Calculated properties

When HfO₂:Ag (Pca2₁, 6.25% cation-site substitution, 4.69% of O sites vacant for charge balance) (zero external stress, random alloy modelled by one Hf₃₀Ag₂O₆₁ SQS) is calculated with r2SCAN+rVV10 (remark: not checked against measurements), the a lattice parameter is 5.221 Å, the lattice parameter b is 5.023 Å and the lattice parameter c is 5.081 Å.